DFT results

Formula & System & Method & Remark & E$_{ads}$ of the reactant (negative if bound) [eV] & Reaction energy from separated reactants to separated products [eV] & ΔE (separated reactants → adsorbed products) [eV] & Desorption energy of the gas-phase product [eV] \\
\hline
hydrogen-terminated germanium (110) with one Ge-H bond per top-layer atom & etch step (*Ge)(*GeH)2GeH + H2O(g) → (*Ge)(*GeH)2Ge(OH) + H2(g) (H2O replacing H), 1.36 nm² slab model & HSE06-D3(BJ)//r²SCAN+rVV10 & not checked against measurements & -0.13 & 0.08 & 0.02 & 0.07 \\